DFT results

According to PBEsol on HSE06 geometries, Te on As's site next to a vacancy of Ga in zinc-blende GaAs (F-43m) (charge -1, spin 1/2, about Cs symmetry, nucleus: As with 4 Ga at 2.45 to 2.48 Å, 4.06 Å from the atom with the most spin, mean of 2 alike) (remark: sensitive to the k-mesh) has a quadrupole coupling eQVzz/h of ⁷⁵As of 8.24 MHz and a net spin on the atom (in its Voronoi cell) of 0.042 electrons.